{"compound": "BFe", "space_group": "Pnma", "method": "r2SCAN", "magnetic moment per atom [μB per atom]": 1.02, "measured": "saturation moment per atom 0.56 μB (extrapolated to 0 K)"}